a-InGaZnO (In:Ga:Zn = 5:1:3), O atom (neighbours Zn at 1.90 Å (which has 4 O), In at 2.07 Å (5 O), In at 2.11 Å (5 O); 2.89 Å from the defect) at an O vacancy (charge +2; the missing O was bonded to 3 In and 1 Zn; nearest metals Zn at 2.1 Å, In at 2.5 Å, In at 2.6 Å, In at 2.8 Å and Zn at 3.1 Å), broadening of 1 eV, energy axis shifted so the ZnO peak matches experiment / r²SCAN with a full core hole (remark: such values missed their lab check; a learned potential made the glass; includes a lasting rearrangement of the glass) / energy of the 5th of 6 peaks in the oxygen K-edge X-ray absorption spectrum 540.4 eV / energy of the 6th of 6 peaks in the oxygen K-edge X-ray absorption spectrum 544.3 eV